{"formula": "C", "sg": "Fd-3m", "case": "As on C's site next to a vacancy of C, net spin 2 μB at charge +1 and 1 μB at charge 0", "xc": "DD-r2SCAN", "offset ΔQ of the potential energy curve minima for charge states +1 and 0 [amu^½ Å]": 0.26, "peak atomic displacement for the +1/0 charge-state pair [Å]": 0.03}
{"formula": "AlN", "case": "N self-interstitial, total spin moment of 1 μB in the 0 charge state and 0 μB in the -1 charge state", "xc": "DD-r2SCAN", "offset ΔQ of the potential energy curve minima for charge states 0 and -1 [amu^½ Å]": 3.47, "peak atomic displacement for the 0/-1 charge-state pair [Å]": 0.53}
{"formula": "monoclinic ZrO2", "sg": "P21/c", "case": "Y on Zr's site, net spin 2 μB at charge +1 and 1 μB at charge 0, in a metastable form at charge 0", "xc": "DD-r2SCAN", "remark": "the same atoms are lower as another defect", "offset ΔQ of the potential energy curve minima for charge states +1 and 0 [amu^½ Å]": 4.45, "peak atomic displacement for the +1/0 charge-state pair [Å]": 0.35}
{"formula": "MgO", "case": "Cu dopant on a Mg site, total spin moment of 2 μB in the +1 charge state and 1 μB in the 0 charge state", "xc": "r2SCAN", "offset ΔQ of the potential energy curve minima for charge states +1 and 0 [amu^½ Å]": 1.22, "peak atomic displacement for the +1/0 charge-state pair [Å]": 0.13}
{"formula": "hafnon (HfSiO₄)", "case": "Co dopant on a Hf site, total spin moment of 5 μB in the 0 charge state and 4 μB in the -1 charge state", "xc": "r2SCAN", "offset ΔQ of the potential energy curve minima for charge states 0 and -1 [amu^½ Å]": 2.32, "peak atomic displacement for the 0/-1 charge-state pair [Å]": 0.22}
{"formula": "wurtzite GaN", "sg": "P63mc", "case": "P on N's site next to interstitial F, net spin 1 μB at charge 0 and 0 μB at charge -1", "xc": "HISS", "remark": "one charge is never the lowest (negative U)", "offset ΔQ of the potential energy curve minima for charge states 0 and -1 [amu^½ Å]": 2.19, "peak atomic displacement for the 0/-1 charge-state pair [Å]": 0.23}
{"formula": "Si2N2O", "sg": "Cmc21", "case": "Ni on Si's site, net spin 5 μB at charge +1 and 4 μB at charge 0", "xc": "DD-r2SCAN", "remark": "the spin is unsure", "offset ΔQ of the potential energy curve minima for charge states +1 and 0 [amu^½ Å]": 1.67, "peak atomic displacement for the +1/0 charge-state pair [Å]": 0.13}